Relaxed structures from a DFT study of interstitial H near the interface of h-BN on monolayer WSe2

They can include metastable forms and reference structures, such as a clean host or a free molecule. Learned potentials proposed many of the starting structures, and made any amorphous part.

A periodic cell (B84HN84Se32W16, charge +1), relaxed in HSE06+D3(BJ):
217
Lattice="13.1978 0 0 0 11.4296 0 0 0 16.7688" pbc="T T T"
Se 0.728 0.405 1.601
Se 7.332 0.405 1.602
Se 10.628 0.399 1.598
Se 2.381 3.261 1.604
Se 5.68 3.265 1.604
Se 8.98 3.257 1.6
Se 12.278 3.261 1.599
Se 0.729 6.114 1.599
Se 4.03 6.122 1.602
Se 7.33 6.115 1.599
Se 10.629 6.118 1.596
Se 2.377 8.976 1.601
Se 5.683 8.972 1.602
Se 8.978 8.976 1.597
Se 12.279 8.973 1.598
Se 4.031 0.403 1.65
W 10.63 2.304 3.246
W 2.38 5.166 3.249
W 5.681 5.168 3.249
W 8.982 5.164 3.246
W 12.277 5.165 3.246
W 0.731 8.02 3.247
W 7.331 8.02 3.247
W 10.629 8.022 3.245
W 8.98 10.88 3.247
W 12.279 10.879 3.247
W 0.731 2.308 3.25
W 4.031 2.324 3.261
W 7.329 2.309 3.251
W 4.03 8.027 3.25
W 2.365 10.873 3.256
W 5.697 10.871 3.258
Se 0.724 0.404 4.902
Se 4.029 0.399 4.895
Se 7.338 0.405 4.903
Se 10.629 0.399 4.895
Se 2.376 3.265 4.904
Se 5.684 3.269 4.905
Se 8.983 3.259 4.896
Se 12.275 3.263 4.896
Se 0.727 6.115 4.896
Se 4.03 6.12 4.897
Se 7.332 6.115 4.896
Se 10.629 6.119 4.895
Se 2.375 8.972 4.902
Se 5.685 8.967 4.903
Se 8.98 8.976 4.895
Se 12.278 8.972 4.894
B 2.779 0.424 8.293
B 9.378 0.424 8.288
N 4.193 0.697 8.321
N 10.792 0.697 8.312
B 0.422 1.24 8.289
B 7.021 1.24 8.29
N 1.837 1.513 8.284
N 8.435 1.513 8.28
B 4.665 2.056 8.302
B 11.263 2.056 8.296
N 6.079 2.328 8.297
N 12.678 2.328 8.292
B 2.307 2.873 8.283
B 8.906 2.873 8.279
N 3.722 3.145 8.287
N 10.321 3.145 8.28
B 6.55 3.689 8.284
B 13.148 3.689 8.282
N 1.364 3.962 8.287
N 7.963 3.962 8.285
B 4.193 4.506 8.284
B 10.792 4.506 8.278
N 5.607 4.779 8.278
N 12.206 4.778 8.274
B 1.835 5.323 8.3
B 8.435 5.322 8.297
N 3.249 5.594 8.295
N 9.848 5.594 8.29
B 6.079 6.139 8.29
B 12.678 6.139 8.287
N 0.894 6.411 8.312
N 7.493 6.411 8.312
B 3.722 6.954 8.289
B 10.321 6.954 8.284
N 5.136 7.227 8.281
N 11.735 7.227 8.276
B 1.365 7.771 8.297
B 7.964 7.771 8.296
N 2.78 8.043 8.294
N 9.378 8.043 8.289
B 5.607 8.588 8.282
B 12.206 8.588 8.277
N 0.423 8.86 8.281
N 7.022 8.86 8.283
B 3.25 9.404 8.286
B 9.849 9.404 8.28
N 4.664 9.677 8.29
N 11.262 9.677 8.283
B 0.893 10.221 8.283
B 7.492 10.221 8.282
N 2.308 10.493 8.28
N 8.906 10.493 8.275
B 5.135 11.037 8.304
B 11.734 11.037 8.298
N 6.549 11.308 8.298
N 13.148 11.308 8.295
N 2.776 0.424 11.647
N 9.375 0.424 11.618
B 4.19 0.696 11.631
B 10.789 0.697 11.613
N 0.419 1.241 11.625
N 7.018 1.241 11.631
B 1.831 1.514 11.628
B 8.434 1.513 11.617
N 4.661 2.057 11.647
N 11.26 2.057 11.616
B 6.077 2.33 11.628
B 12.674 2.33 11.616
N 2.304 2.873 11.632
N 8.904 2.873 11.618
B 3.718 3.147 11.628
B 10.318 3.146 11.613
N 6.547 3.69 11.625
N 13.146 3.69 11.619
B 1.361 3.963 11.618
B 7.962 3.962 11.615
N 4.19 4.506 11.625
N 10.789 4.506 11.615
B 5.604 4.779 11.617
B 12.202 4.779 11.613
N 1.833 5.322 11.619
N 8.432 5.322 11.615
B 3.246 5.595 11.616
B 9.846 5.595 11.611
N 6.075 6.139 11.617
N 12.674 6.139 11.615
B 0.889 6.411 11.613
B 7.49 6.411 11.612
N 3.718 6.955 11.618
N 10.317 6.956 11.613
B 5.132 7.227 11.615
B 11.731 7.228 11.611
N 1.362 7.772 11.617
N 7.96 7.772 11.615
B 2.775 8.043 11.616
B 9.375 8.044 11.611
N 5.604 8.588 11.623
N 12.203 8.588 11.614
B 0.418 8.86 11.614
B 7.019 8.86 11.616
N 3.247 9.404 11.63
N 9.846 9.405 11.614
B 4.661 9.675 11.626
B 11.26 9.677 11.611
N 0.891 10.221 11.623
N 7.489 10.221 11.624
B 2.303 10.491 11.627
B 8.905 10.493 11.614
N 5.132 11.037 11.646
N 11.732 11.037 11.616
B 6.549 11.309 11.627
B 13.145 11.309 11.617
B 9.375 0.415 14.941
N 10.785 0.689 14.92
B 0.4 1.232 14.93
B 7.026 1.234 14.949
N 1.827 1.506 14.947
B 11.254 2.049 14.935
N 6.077 2.326 14.945
N 12.67 2.321 14.936
B 6.554 3.696 14.94
N 1.362 3.954 14.949
N 7.961 3.957 14.944
B 4.193 4.516 14.938
N 5.605 4.775 14.944
B 1.832 5.319 14.932
B 8.436 5.318 14.934
N 3.247 5.592 14.93
N 9.847 5.586 14.946
B 6.082 6.135 14.933
B 12.674 6.132 14.949
N 0.892 6.405 14.923
N 7.492 6.404 14.917
B 3.721 6.951 14.935
N 5.135 7.22 14.939
B 1.359 7.764 14.931
B 7.967 7.76 14.931
N 2.777 8.04 14.935
N 9.377 8.034 14.943
B 5.614 8.57 14.935
N 0.417 8.851 14.942
N 7.021 8.851 14.937
B 3.243 9.391 14.946
B 9.848 9.393 14.948
N 4.663 9.668 14.941
N 11.258 9.668 14.947
B 0.873 10.208 14.934
B 7.502 10.203 14.936
N 2.298 10.487 14.948
N 8.905 10.484 14.948
B 11.723 11.028 14.928
N 6.548 11.298 14.936
N 13.14 11.301 14.926
B 2.713 0.407 14.978
N 8.428 1.505 14.955
B 4.681 2.109 14.985
B 2.298 2.874 14.956
B 8.904 2.869 14.955
N 3.72 3.144 14.953
N 10.315 3.138 14.956
B 13.141 3.683 14.951
B 10.788 4.499 14.957
N 12.203 4.771 14.962
B 10.319 6.945 14.951
N 11.732 7.219 14.96
B 12.199 8.578 14.952
B 5.172 10.985 14.971
N 4.189 0.69 15.211
H 4.178 0.662 16.272

A periodic cell (B84HN84Se32W16, net moment 1 μB), relaxed in HSE06+D3(BJ):
217
Lattice="13.1978 0 0 0 11.4296 0 0 0 16.7688" pbc="T T T"
H 5.514 9.599 0.495
Se 6.559 8.992 1.466
Se 1.694 0.369 1.589
Se 4.988 0.388 1.583
Se 8.312 0.373 1.581
Se 11.598 0.36 1.597
Se 0.047 3.225 1.594
Se 3.343 3.228 1.59
Se 6.649 3.232 1.59
Se 9.951 3.229 1.596
Se 1.694 6.081 1.591
Se 5 6.072 1.579
Se 8.308 6.099 1.612
Se 11.596 6.083 1.609
Se 0.04 8.936 1.599
Se 3.322 8.94 1.586
Se 9.935 8.924 1.615
W 1.698 2.271 3.24
W 4.997 2.279 3.238
W 8.298 2.271 3.236
W 11.6 2.269 3.242
W 0.053 5.127 3.247
W 3.35 5.134 3.235
W 6.65 5.137 3.239
W 1.694 7.984 3.244
W 4.994 7.991 3.209
W 0.053 10.841 3.244
W 3.348 10.847 3.233
W 6.645 10.848 3.208
W 9.943 10.84 3.242
W 9.949 5.122 3.256
W 8.345 7.958 3.317
W 11.602 7.989 3.259
Se 1.704 0.367 4.889
Se 5.008 0.363 4.876
Se 8.287 0.364 4.878
Se 11.598 0.364 4.889
Se 0.05 3.219 4.892
Se 3.348 3.229 4.885
Se 6.646 3.226 4.884
Se 9.947 3.211 4.893
Se 8.303 6.048 4.926
Se 1.706 6.08 4.892
Se 4.999 6.094 4.876
Se 11.603 6.077 4.901
Se 0.058 8.941 4.899
Se 3.358 8.938 4.878
Se 6.644 8.943 4.859
Se 9.973 8.95 4.928
B 2.503 0.436 8.276
B 9.102 0.436 8.279
N 3.917 0.708 8.277
N 10.516 0.708 8.287
B 0.147 1.252 8.278
B 6.746 1.252 8.271
N 1.561 1.525 8.28
N 8.16 1.525 8.278
B 4.388 2.068 8.287
B 10.987 2.068 8.297
N 5.803 2.34 8.274
N 12.401 2.34 8.284
B 2.033 2.885 8.29
B 8.632 2.885 8.293
N 3.447 3.157 8.308
N 10.046 3.157 8.316
B 6.275 3.701 8.274
B 12.874 3.701 8.281
N 1.09 3.974 8.281
N 7.689 3.974 8.28
B 3.918 4.517 8.285
B 10.517 4.517 8.296
N 5.332 4.789 8.273
N 11.931 4.789 8.285
B 1.561 5.334 8.278
B 8.16 5.334 8.281
N 2.976 5.606 8.273
N 9.575 5.606 8.284
B 5.803 6.151 8.276
B 12.402 6.15 8.286
N 0.617 6.423 8.287
N 7.216 6.423 8.285
B 3.447 6.967 8.272
B 10.046 6.967 8.284
N 4.86 7.24 8.275
N 11.459 7.24 8.29
B 1.089 7.783 8.295
B 7.688 7.783 8.293
N 2.503 8.055 8.276
N 9.102 8.055 8.285
B 5.332 8.6 8.284
B 11.931 8.6 8.301
N 0.147 8.872 8.317
N 6.746 8.872 8.304
B 2.975 9.416 8.273
B 9.575 9.416 8.282
N 4.39 9.689 8.273
N 10.989 9.689 8.29
B 0.619 10.232 8.291
B 7.218 10.232 8.283
N 2.033 10.504 8.276
N 8.632 10.504 8.277
B 4.861 11.049 8.27
B 11.46 11.049 8.284
N 6.275 11.321 8.268
N 12.874 11.321 8.279
N 2.496 0.435 11.612
N 9.095 0.435 11.616
B 3.91 0.707 11.609
B 10.509 0.707 11.619
N 0.14 1.252 11.619
N 6.738 1.252 11.61
B 1.554 1.524 11.616
B 8.153 1.524 11.614
N 4.382 2.068 11.611
N 10.981 2.068 11.621
B 5.796 2.34 11.611
B 12.395 2.34 11.621
N 2.025 2.884 11.616
N 8.624 2.884 11.617
B 3.439 3.157 11.613
B 10.038 3.157 11.62
N 6.267 3.701 11.613
N 12.866 3.701 11.622
B 1.082 3.973 11.619
B 7.681 3.973 11.615
N 3.91 4.517 11.613
N 10.509 4.517 11.622
B 5.324 4.789 11.612
B 11.923 4.789 11.622
N 1.554 5.334 11.617
N 8.153 5.334 11.616
B 2.968 5.606 11.613
B 9.567 5.606 11.619
N 5.796 6.15 11.61
N 12.395 6.15 11.622
B 0.611 6.422 11.619
B 7.21 6.422 11.612
N 3.439 6.966 11.61
N 10.038 6.966 11.62
B 4.853 7.238 11.608
B 11.452 7.239 11.621
N 1.082 7.783 11.616
N 7.681 7.783 11.612
B 2.496 8.055 11.611
B 9.095 8.055 11.616
N 5.324 8.599 11.606
N 11.923 8.599 11.62
B 0.14 8.871 11.618
B 6.739 8.871 11.608
N 2.968 9.416 11.608
N 9.567 9.416 11.617
B 4.382 9.688 11.606
B 10.981 9.688 11.619
N 0.611 10.232 11.617
N 7.21 10.232 11.609
B 2.025 10.504 11.612
B 8.624 10.504 11.613
N 4.853 11.048 11.606
N 11.452 11.048 11.62
B 6.267 11.321 11.607
B 12.866 11.321 11.619
B 2.492 0.428 14.944
N 3.906 0.7 14.931
B 6.735 1.244 14.945
N 8.148 1.517 14.949
B 4.377 2.061 14.932
N 5.791 2.332 14.948
B 2.022 2.877 14.945
B 8.621 2.877 14.946
N 3.436 3.149 14.922
N 10.034 3.149 14.933
B 3.907 4.509 14.943
B 5.792 6.142 14.942
N 7.205 6.414 14.944
B 3.435 6.958 14.943
N 4.849 7.232 14.926
B 1.077 7.775 14.942
B 7.678 7.774 14.927
N 2.492 8.046 14.94
B 5.321 8.591 14.896
N 0.136 8.863 14.929
N 6.735 8.863 14.889
B 2.963 9.407 14.929
N 4.378 9.68 14.902
B 0.607 10.223 14.946
B 7.207 10.224 14.914
N 2.021 10.496 14.944
N 8.62 10.495 14.944
B 4.849 11.042 14.918
N 6.264 11.312 14.929
B 9.091 0.428 14.952
N 10.504 0.7 14.958
B 0.136 1.244 14.965
N 1.55 1.517 14.954
B 10.976 2.06 14.951
N 12.39 2.332 14.966
B 6.264 3.693 14.955
B 12.863 3.693 14.969
N 1.079 3.966 14.963
N 7.678 3.966 14.957
B 10.506 4.508 14.957
N 5.321 4.781 14.951
N 11.92 4.781 14.97
B 1.55 5.326 14.962
B 8.149 5.326 14.959
N 2.965 5.598 14.956
N 9.564 5.598 14.968
B 12.39 6.142 14.967
N 0.606 6.415 14.959
B 10.034 6.958 14.966
N 11.448 7.232 14.965
N 9.091 8.046 14.952
B 11.92 8.592 14.952
B 9.563 9.407 14.955
N 10.977 9.68 14.963
B 11.448 11.041 14.965
N 12.863 11.312 14.966

A periodic cell (B84HN84Se32W16, charge -1), relaxed in HSE06+D3(BJ):
217
Lattice="13.1978 0 0 0 11.4296 0 0 0 16.7688" pbc="T T T"
Se 1.583 1.247 1.582
Se 8.18 1.248 1.583
Se 11.479 1.247 1.583
Se 4.879 1.256 1.582
Se 3.237 4.106 1.586
Se 6.528 4.104 1.588
Se 9.829 4.109 1.585
Se 13.134 4.106 1.583
Se 1.583 6.966 1.588
Se 4.883 6.962 1.586
Se 8.179 6.967 1.59
Se 11.48 6.964 1.591
Se 3.228 9.814 1.583
Se 6.539 9.819 1.583
Se 9.829 9.816 1.588
Se 13.133 9.818 1.589
W 3.236 0.292 3.226
W 6.527 0.295 3.226
W 9.831 0.295 3.233
W 13.13 0.296 3.233
W 1.585 3.154 3.232
W 4.882 3.155 3.246
W 8.182 3.154 3.233
W 11.482 3.154 3.231
W 3.232 6.011 3.236
W 6.533 6.01 3.238
W 9.83 6.011 3.237
W 13.132 6.009 3.236
W 1.582 8.867 3.246
W 4.884 8.873 3.228
W 8.184 8.868 3.247
W 11.482 8.87 3.239
Se 1.585 1.246 4.877
Se 4.879 1.243 4.883
Se 8.178 1.247 4.877
Se 11.479 1.249 4.879
Se 3.228 4.109 4.886
Se 6.536 4.105 4.887
Se 9.832 4.104 4.881
Se 13.132 4.101 4.881
Se 1.582 6.959 4.888
Se 4.882 6.967 4.88
Se 8.18 6.959 4.889
Se 11.481 6.962 4.883
Se 3.237 9.822 4.883
Se 6.527 9.826 4.884
Se 9.835 9.824 4.888
Se 13.129 9.826 4.887
B 2.53 0.175 8.301
B 9.128 0.175 8.299
N 3.943 0.447 8.29
N 10.542 0.447 8.284
B 0.174 0.992 8.296
B 6.772 0.992 8.302
N 1.587 1.264 8.317
N 8.186 1.264 8.319
B 4.416 1.807 8.288
B 11.014 1.808 8.282
N 5.83 2.081 8.289
N 12.429 2.081 8.283
B 2.059 2.624 8.297
B 8.658 2.624 8.298
N 3.473 2.896 8.288
N 10.072 2.896 8.285
B 6.301 3.441 8.286
B 12.9 3.441 8.281
N 1.117 3.713 8.282
N 7.716 3.713 8.286
B 3.943 4.257 8.286
B 10.542 4.257 8.281
N 5.357 4.53 8.288
N 11.956 4.53 8.283
B 1.587 5.074 8.281
B 8.186 5.074 8.283
N 3.001 5.347 8.285
N 9.6 5.347 8.283
B 5.828 5.89 8.301
B 12.428 5.89 8.296
N 0.644 6.162 8.284
N 7.243 6.162 8.288
B 3.473 6.707 8.3
B 10.072 6.707 8.297
N 4.887 6.979 8.321
N 11.485 6.979 8.317
B 1.116 7.523 8.284
B 7.715 7.523 8.287
N 2.531 7.796 8.287
N 9.129 7.796 8.287
B 5.358 8.339 8.303
B 11.957 8.339 8.298
N 0.173 8.611 8.287
N 6.772 8.611 8.291
B 3.002 9.156 8.288
B 9.6 9.156 8.286
N 4.416 9.428 8.29
N 11.015 9.428 8.285
B 0.644 9.972 8.285
B 7.243 9.972 8.289
N 2.058 10.245 8.288
N 8.657 10.245 8.289
B 4.887 10.788 8.289
B 11.486 10.789 8.282
N 6.301 11.062 8.29
N 12.899 11.062 8.284
N 2.529 0.178 11.642
N 9.127 0.178 11.63
B 10.54 0.45 11.627
N 0.172 0.994 11.624
N 6.77 0.995 11.644
B 1.587 1.266 11.636
B 8.183 1.266 11.639
N 4.414 1.811 11.642
N 11.013 1.811 11.62
B 5.828 2.082 11.646
B 12.427 2.083 11.623
N 2.057 2.627 11.626
N 8.656 2.628 11.627
B 3.472 2.899 11.637
B 10.07 2.899 11.624
N 6.3 3.444 11.633
N 12.898 3.444 11.617
B 1.116 3.716 11.623
B 7.713 3.716 11.633
N 3.943 4.261 11.627
N 10.542 4.26 11.619
B 5.357 4.533 11.634
B 11.956 4.532 11.62
N 1.586 5.077 11.619
N 8.185 5.077 11.627
B 3.001 5.349 11.628
B 9.598 5.349 11.626
N 5.829 5.893 11.631
N 12.427 5.893 11.618
B 0.644 6.166 11.623
B 7.242 6.166 11.635
N 3.471 6.71 11.629
N 10.07 6.709 11.623
B 4.886 6.983 11.641
B 11.484 6.982 11.624
N 1.114 7.526 11.625
N 7.714 7.526 11.634
B 2.53 7.799 11.638
B 9.127 7.798 11.633
N 5.357 8.343 11.645
N 11.955 8.342 11.622
B 0.172 8.615 11.629
B 6.77 8.616 11.648
N 3 9.159 11.643
N 9.599 9.159 11.629
B 11.012 9.431 11.628
N 0.643 9.975 11.63
N 7.242 9.975 11.645
B 2.058 10.248 11.645
B 8.654 10.247 11.64
N 4.885 10.792 11.646
N 11.484 10.791 11.623
B 12.899 11.063 11.629
B 3.944 0.449 11.656
B 4.415 9.433 11.658
B 6.297 11.063 11.658
B 9.13 0.174 14.928
N 10.547 0.447 14.942
B 0.177 0.993 14.934
N 1.583 1.266 14.905
N 8.193 1.264 14.909
B 11.015 1.808 14.946
N 12.428 2.082 14.943
B 2.058 2.623 14.922
B 8.656 2.62 14.938
N 3.468 2.898 14.93
N 10.073 2.896 14.947
B 12.899 3.442 14.945
N 1.112 3.714 14.936
B 3.94 4.252 14.937
N 11.954 4.53 14.95
B 1.585 5.072 14.939
N 2.997 5.343 14.932
B 5.824 5.886 14.939
B 12.426 5.891 14.939
N 0.641 6.16 14.942
B 3.472 6.704 14.922
B 10.069 6.709 14.95
N 4.884 6.97 14.906
N 11.485 6.979 14.923
B 1.119 7.521 14.944
N 2.527 7.788 14.932
B 11.96 8.34 14.945
N 8.665 10.244 14.938
B 2.544 0.181 14.985
B 6.772 0.974 14.988
B 4.406 1.793 14.996
N 5.83 2.077 15.009
B 6.296 3.429 14.976
N 7.715 3.711 14.964
B 10.54 4.257 14.956
N 5.355 4.525 14.951
B 8.181 5.072 14.967
N 9.598 5.346 14.962
N 7.241 6.16 14.968
B 7.707 7.528 14.982
N 9.129 7.795 14.965
B 5.344 8.344 14.985
N 0.174 8.61 14.958
N 6.772 8.609 15.01
B 3.017 9.152 14.996
B 9.601 9.158 14.952
N 11.018 9.427 14.953
B 0.655 9.973 14.977
B 7.237 9.985 15
N 2.059 10.243 15.008
B 11.49 10.789 14.954
N 12.902 11.062 14.96
N 3.93 0.461 15.054
N 4.409 9.405 15.051
N 6.322 11.063 15.057
B 4.886 10.785 15.469
H 4.884 10.782 16.739

A periodic cell (B84N84Se32W16), relaxed in r2SCAN+rVV10:
216
Lattice="13.1978 0 0 0 11.4296 0 0 0 16.7688" pbc="T T T"
Se 3.861 0.546 1.574
Se 10.46 0.546 1.574
Se 0.564 0.55 1.574
Se 7.163 0.55 1.574
Se 2.217 3.405 1.574
Se 5.513 3.406 1.573
Se 8.816 3.405 1.574
Se 12.111 3.406 1.573
Se 0.562 6.261 1.574
Se 3.863 6.265 1.574
Se 7.161 6.261 1.574
Se 10.462 6.265 1.574
Se 2.213 9.121 1.573
Se 5.516 9.12 1.574
Se 8.812 9.121 1.573
Se 12.115 9.12 1.574
W 0.565 2.455 3.239
W 3.865 2.451 3.239
W 7.165 2.455 3.239
W 10.464 2.452 3.239
W 2.215 5.31 3.239
W 5.512 5.31 3.239
W 8.814 5.31 3.239
W 12.111 5.31 3.239
W 0.566 8.167 3.239
W 3.865 8.17 3.239
W 7.165 8.167 3.239
W 10.464 8.17 3.239
W 2.213 11.025 3.239
W 5.514 11.025 3.239
W 8.811 11.025 3.239
W 12.113 11.025 3.239
Se 3.861 0.546 4.903
Se 10.46 0.546 4.903
Se 0.564 0.55 4.904
Se 7.163 0.55 4.904
Se 2.217 3.405 4.904
Se 5.513 3.406 4.905
Se 8.816 3.405 4.904
Se 12.111 3.406 4.905
Se 0.562 6.261 4.903
Se 3.863 6.265 4.904
Se 7.161 6.261 4.903
Se 10.462 6.265 4.904
Se 2.213 9.121 4.905
Se 5.516 9.12 4.904
Se 8.812 9.121 4.905
Se 12.115 9.12 4.904
N 1.883 1.468 8.345
N 8.482 1.468 8.345
B 2.354 2.829 8.349
B 8.952 2.829 8.349
N 3.768 3.101 8.343
N 10.367 3.101 8.343
B 4.239 4.462 8.348
B 10.838 4.462 8.348
N 5.653 4.735 8.346
N 12.252 4.735 8.346
N 5.182 7.183 8.345
N 11.781 7.183 8.346
B 5.653 8.544 8.349
B 12.252 8.544 8.349
N 0.469 8.816 8.343
N 7.068 8.816 8.343
B 0.94 10.177 8.348
B 7.539 10.177 8.348
N 2.354 10.45 8.346
N 8.953 10.45 8.346
B 2.826 0.38 8.357
B 9.425 0.38 8.357
N 4.24 0.652 8.379
N 10.839 0.652 8.379
B 0.469 1.196 8.352
B 7.067 1.196 8.352
B 4.711 2.012 8.357
B 11.31 2.012 8.358
N 6.125 2.284 8.35
N 12.724 2.284 8.35
B 6.596 3.645 8.351
B 13.195 3.645 8.351
N 1.41 3.918 8.361
N 8.009 3.918 8.361
B 1.882 5.278 8.37
B 8.481 5.278 8.37
N 3.296 5.55 8.361
N 9.895 5.55 8.361
B 6.125 6.095 8.357
B 12.724 6.095 8.357
N 0.94 6.367 8.379
N 7.539 6.367 8.379
B 3.768 6.91 8.352
B 10.367 6.91 8.352
B 1.411 7.727 8.358
B 8.01 7.727 8.357
N 2.826 7.999 8.35
N 9.425 7.999 8.35
B 3.296 9.36 8.351
B 9.895 9.36 8.351
N 4.71 9.633 8.361
N 11.309 9.633 8.361
B 5.182 10.993 8.37
B 11.78 10.993 8.37
N 6.596 11.264 8.361
N 13.194 11.264 8.361
N 2.823 0.384 11.62
N 9.422 0.384 11.62
B 4.237 0.656 11.62
B 10.836 0.656 11.62
N 0.466 1.2 11.62
N 7.065 1.2 11.62
B 1.88 1.472 11.62
B 8.479 1.472 11.62
N 4.708 2.017 11.62
N 11.307 2.017 11.62
B 6.122 2.289 11.62
B 12.721 2.289 11.62
N 2.351 2.833 11.62
N 8.95 2.833 11.62
B 3.766 3.105 11.62
B 10.364 3.105 11.62
N 6.593 3.649 11.62
N 13.192 3.649 11.62
B 1.409 3.922 11.62
B 8.008 3.922 11.62
N 4.237 4.466 11.62
N 10.836 4.466 11.62
B 5.651 4.738 11.62
B 12.25 4.738 11.62
N 1.88 5.282 11.62
N 8.479 5.282 11.62
B 3.294 5.554 11.62
B 9.893 5.554 11.62
N 6.122 6.099 11.62
N 12.721 6.099 11.62
B 0.937 6.371 11.62
B 7.536 6.371 11.62
N 3.765 6.915 11.62
N 10.364 6.915 11.62
B 5.179 7.187 11.62
B 11.778 7.187 11.62
N 1.409 7.731 11.62
N 8.008 7.731 11.62
B 2.823 8.004 11.62
B 9.422 8.003 11.62
N 5.651 8.548 11.62
N 12.25 8.548 11.62
B 0.466 8.82 11.62
B 7.065 8.82 11.62
N 3.294 9.364 11.62
N 9.893 9.364 11.62
B 4.708 9.636 11.62
B 11.307 9.636 11.62
N 0.937 10.18 11.62
N 7.536 10.18 11.62
B 2.351 10.453 11.62
B 8.95 10.453 11.62
N 5.18 10.997 11.62
N 11.778 10.997 11.62
B 6.593 11.269 11.62
B 13.192 11.269 11.62
B 2.826 0.38 14.89
B 9.425 0.38 14.891
N 4.24 0.652 14.868
N 10.839 0.652 14.869
B 0.469 1.196 14.896
B 7.068 1.196 14.896
N 1.883 1.469 14.902
N 8.482 1.468 14.903
B 4.711 2.012 14.89
B 11.31 2.012 14.89
N 6.125 2.284 14.898
N 12.724 2.284 14.898
B 2.354 2.829 14.899
B 8.953 2.829 14.899
N 3.768 3.101 14.905
N 10.367 3.101 14.905
B 6.596 3.645 14.897
B 13.195 3.646 14.897
N 1.41 3.918 14.887
N 8.009 3.918 14.887
B 4.239 4.462 14.9
B 10.838 4.462 14.9
N 5.653 4.735 14.903
N 12.252 4.735 14.902
B 1.882 5.278 14.878
B 8.481 5.278 14.878
N 3.296 5.55 14.887
N 9.895 5.55 14.886
B 6.126 6.095 14.891
B 12.724 6.095 14.891
N 0.94 6.367 14.869
N 7.539 6.367 14.869
B 3.768 6.91 14.896
B 10.367 6.91 14.896
N 5.182 7.183 14.903
N 11.781 7.183 14.903
B 1.411 7.727 14.891
B 8.011 7.727 14.891
N 2.826 7.999 14.898
N 9.425 7.999 14.898
B 5.653 8.544 14.899
B 12.252 8.544 14.899
N 0.469 8.816 14.905
N 7.068 8.816 14.905
B 3.297 9.36 14.897
B 9.896 9.36 14.897
N 4.71 9.633 14.886
N 11.309 9.633 14.887
B 0.94 10.177 14.9
B 7.539 10.177 14.9
N 2.354 10.45 14.902
N 8.953 10.45 14.902
B 5.182 10.993 14.877
B 11.781 10.993 14.878
N 6.596 11.264 14.886
N 13.194 11.264 14.887
